We ran r²SCAN on W3Ta8Mo (space group Immm) (at p = 4 GPa) and found that its volume per atom is 17 A^3/atom.